Simulation summary

Q: What does r²SCAN give for Au3In2 in P-3m1?
A: The density is 12.85 g/cm³, the cohesive energy is 3.23 eV/atom and the states at Fermi level is 0.26 per eV per atom.

Task: estimate the r²SCAN result for Sc4Rh7Si6 in Im-3m.
Answer: density 6.93 g/cm³, energy above competing phases -21 meV/atom, cohesive energy 5.95 eV/atom and states at Fermi level 0.47 per eV per atom

Q: What does r²SCAN give for EuBeSiO4 in P63, No. 173?
A: The density is 5.02 g/cm³, the energy above competing phases is 11 meV/atom and the cohesive energy is 6.28 eV/atom.

Experimentally, NaH (Fm-3m) has a density of 1.36 g/cm³ (rock salt, X-ray density) and a cohesive energy of 1.99 eV per atom (atomization energy per formula unit).
Task: estimate the r²SCAN result for B1 NaH.
Answer: density 1.45 g/cm³, energy above competing phases -288 meV/atom and cohesive energy 1.99 eV/atom

Task: estimate the GGA-PBE result for CsMnMoCl6 in F-43m, No. 216.
Answer: density 3.26 g/cm³, energy above competing phases 146 meV/atom and cohesive energy 3.31 eV/atom

When Na4FeO3 (Cc) is measured, the density is 2.75 g/cm³ (single crystal).
Task: estimate the r²SCAN result for Na4FeO3 in C2/m, No. 12.
Answer: density 2.34 g/cm³ and cohesive energy 3.60 eV/atom

Q: What does r²SCAN give for K3PS4 in I-43m, No. 217?
A: The density is 2.08 g/cm³, the energy above competing phases is 43 meV/atom and the cohesive energy is 3.36 eV/atom.

Q: What does r2SCAN+rVV10 give for Sr2NHF2 in P3m1, No. 156?
A: The density is 4.27 g/cm³, the energy above competing phases is 39 meV/atom and the cohesive energy is 4.67 eV/atom.

Task: estimate the r2SCAN+U result for Rb7Mn2F11 in I4/mmm.
Answer: density 3.93 g/cm³ and energy above competing phases 12 meV/atom

Experimentally, CsYHgSe3 (Cmcm) has a density of 5.954 g/cm³ (orthorhombic, single crystal, 153 K, calculated from X-ray cell).
Q: What does GGA-PBE give for CsYHgSe3 in Cmcm, No. 63?
A: The density is 5.57 g/cm³, the energy above competing phases is -6 meV/atom and the cohesive energy is 3.41 eV/atom.

Task: estimate the GGA-PBE result for CaBeF4 in P6422, No. 181.
Answer: density 2.34 g/cm³, energy above competing phases -2 meV/atom and cohesive energy 5.30 eV/atom

Q: What does r²SCAN give for BeSiO3 in Cc?
A: The density is 2.68 g/cm³, the energy above competing phases is 92 meV/atom and the cohesive energy is 6.32 eV/atom.

Q: What does r2SCAN+rVV10 give for Tl2AgBSe4 in P-1, No. 2?
A: The density is 6.62 g/cm³, the energy above competing phases is 45 meV/atom and the cohesive energy is 3.37 eV/atom.

Task: estimate the r2SCAN+rVV10 result for Cs2BaCaSb2 in P-4m2, No. 115.
Answer: density 4.02 g/cm³, energy above competing phases 63 meV/atom and cohesive energy 2.89 eV/atom

Task: estimate the r²SCAN result for NaBPO4F in Cc, No. 9.
Answer: density 2.57 g/cm³, energy above competing phases 7 meV/atom and cohesive energy 5.46 eV/atom

Task: estimate the r2SCAN+rVV10 result for TaNBr in Pmmn, No. 59.
Answer: density 7.96 g/cm³, energy above competing phases 66 meV/atom, cohesive energy 6.05 eV/atom and states at Fermi level 0.20 per eV per atom